At the r2SCAN+rVV10, from the optical spectrum level, MoTa$_{7}$ (Cmmm) shows a free-carrier plasma energy of 7.30 eV.